## Cu$_{2}$O(100) with 5.6 bridging OH/nm² (model of native copper oxide), MoOCl4 adsorbed, 1.43 nm² supercell, gas pressure 10 Pa
transition-state theory on r2SCAN+rVV10 results
remark: not checked against measurements; an electron probably moves on adsorption
log10 of the equilibrium fractional coverage by the intact molecule, ignoring reactions (250 °C): 0.0

## Cu (111), bare, tricarbonyl(trimethylenemethane)ruthenium adsorbed on a full inhibitor layer of butylamine (bound by BuNH2 → C4H10N* + ½ H2; 6.1 per nm²), less one molecule per cell,, 1.48 nm² supercell, gas pressure 10 Pa
transition-state theory on optB88-vdW//r2SCAN+rVV10 results
remark: not checked against measurements; with estimated vibrations
log10 of the equilibrium fractional coverage by the intact molecule, ignoring reactions (250 °C): -7.7

## a-Ta$_{2}$O$_{5}$ (4.7 OH/nm²), HfI4 adsorbed, 1.27 nm² supercell, gas pressure 10 Pa
transition-state theory on HSE06-D3(BJ)//r2SCAN+rVV10 results
remark: not checked against measurements; includes a surface proton's move; one patch of a glass that a learned potential made; the slab has a lower form
log10 of the equilibrium fractional coverage by the intact molecule, ignoring reactions (250 °C): 0.0

## a-SiO$_{2}$ (4.1 OH/nm²), Mo(CO)6 adsorbed on a full inhibitor layer of acetic acid (bound by AcOH + OH* → C2H3O2* + H2O; 3.4 per nm²), 1.45 nm² supercell, gas pressure 10 Pa
transition-state theory on r2SCAN+rVV10 results
remark: not checked against measurements; one patch of a glass that a learned potential made; the slab has a lower form; with estimated vibrations
log10 of the equilibrium fractional coverage by the intact molecule, ignoring reactions (250 °C): -6.6

## a-Al$_{2}$O$_{3}$ (7.2 OH/nm²), isopropanol adsorbed, 1.11 nm² supercell, gas pressure 10 Pa
transition-state theory on HSE06-D3(BJ)//r2SCAN+rVV10 results
remark: not checked against measurements; one patch of a glass that a learned potential made; the slab has a lower form
log10 of the equilibrium fractional coverage by the intact molecule, ignoring reactions (250 °C): -2.5

## pristine TiN(100), MoCl5 adsorbed on a full inhibitor layer of pyridine (bound by pyridine → C5H4N* + ½ H2; 4.5 per nm²), less one molecule per cell,, 1.78 nm² supercell, gas pressure 10 Pa
transition-state theory on optB88-vdW//r2SCAN+rVV10 results
remark: not checked against measurements; with estimated vibrations
log10 of the equilibrium fractional coverage by the intact molecule, ignoring reactions (400 °C): 0.0

## bare Ru(0001), tricarbonyl(2,3-dimethylbutadiene)ruthenium adsorbed on a full inhibitor layer of (dimethylamino)trimethylsilane (bound by SiMe3(NMe2) → SiC5H14N* + ½ H2; 1.9 per nm²), less one molecule per cell,, 1.57 nm² cell, gas at 10 Pa
transition-state theory on optB88-vdW//r2SCAN+rVV10 results
remark: not checked against measurements; with estimated vibrations
log10 of the equilibrium fractional coverage by the intact molecule, ignoring reactions (250 °C): 0.0

## bare Pt(111), (1-ethyl-1,4-cyclohexadiene)(ethylbenzene)ruthenium adsorbed, 1.07 nm² cell, gas at 10 Pa
transition-state theory on rev-vdW-DF2//r2SCAN+rVV10 results
remark: this method missed its lab check on desorption; crowded by its periodic images; its electronic state is in doubt; the adsorbed molecule has a nearly broken bond
log10 of the equilibrium fractional coverage by the intact molecule, ignoring reactions (250 °C): 0.0

## NH$_{2}$/NH-terminated amorphous Si$_{3}$N$_{4}$ (4.3 NH$_{2}$/nm², 4.3 NH/nm²), H2O adsorbed on a full inhibitor layer of acetylacetone (enol) (bound by Hacac + NH2* → C5H7O2* + NH3; 3.4 per nm²), 1.16 nm² supercell, gas pressure 10 Pa
transition-state theory on r2SCAN+rVV10 results
remark: this method missed its lab check on layers' densities and losses; one patch of a glass that a learned potential made; the slab has a lower form
log10 of the equilibrium fractional coverage by the intact molecule, ignoring reactions (250 °C): -7.7

## W (110), bare, tricarbonyl(trimethylenemethane)ruthenium adsorbed on a full inhibitor layer of (dimethylamino)trimethylsilane (bound by SiMe3(NMe2) → SiC5H14N* + ½ H2; 2.0 per nm²), 1.48 nm² supercell, gas pressure 10 Pa
transition-state theory on optB88-vdW//r2SCAN+rVV10 results
remark: not checked against measurements; it binds more strongly between the inhibitors; with estimated vibrations
log10 of the equilibrium fractional coverage by the intact molecule, ignoring reactions (250 °C): -9.4

## amorphous HfO2 with 6.7 OH per nm², tetrakis(dimethylamido)hafnium adsorbed on a full inhibitor layer of pyrrole (bound by pyrrole + OH* → C4H4N* + H2O; 3.3 per nm²), 1.19 nm² cell, gas at 10 Pa
transition-state theory on optB88-vdW//r2SCAN+rVV10 results
remark: not checked against measurements; one patch of a glass that a learned potential made; with estimated vibrations
log10 of the equilibrium fractional coverage by the intact molecule, ignoring reactions (250 °C): -4.1

## bare Mo(110), tetrakis(dimethylamido)molybdenum adsorbed on a full inhibitor layer of (dimethylamino)trimethylsilane (bound by SiMe3(NMe2) → SiC5H14N* + ½ H2; 2.0 per nm²), less one molecule per cell,, 1.54 nm² cell, gas at 10 Pa
transition-state theory on rev-vdW-DF2//r2SCAN+rVV10 results
remark: not checked against measurements; with estimated vibrations
log10 of the equilibrium fractional coverage by the intact molecule, ignoring reactions (250 °C): 0.0

## buckled-dimer p(2×2) phase of the clean (100) face of silicon, SiH4 adsorbed, 1.18 nm² supercell, gas pressure 10 Pa
transition-state theory on optB88-vdW//r2SCAN+rVV10 results
remark: not checked against measurements
log10 of the equilibrium fractional coverage by the intact molecule, ignoring reactions (250 °C): -7.0

## clean C54-TiSi$_{2}$(001), tricarbonyl(2,3-dimethylbutadiene)ruthenium adsorbed, 1.57 nm² supercell, gas pressure 10 Pa
transition-state theory on optB88-vdW//r2SCAN+rVV10 results
remark: not checked against measurements; the slab has a lower form
log10 of the equilibrium fractional coverage by the intact molecule, ignoring reactions (250 °C): 0.0

## amorphous TiO2 with 4.1 OH per nm², carrying the product of O-H* + MoCl5 → O-MoCl4* + HCl, H2 adsorbed, 1.46 nm² cell, gas at 10 Pa
transition-state theory on rev-vdW-DF2//r2SCAN+rVV10 results
remark: not checked against measurements; one patch of a glass that a learned potential made
log10 of the equilibrium fractional coverage by the intact molecule, ignoring reactions (250 °C): -8.1